m-hafnium(IV) oxide, Mn$_\text{Hf}$, total magnetic moment 3 μB for q = 0 and 4 μB for q = -1
functional: DD-r2SCAN
remark: the host also self-traps holes; such values missed their lab check
emission width at 0 K (hole capture at charge -1): 0.53 eV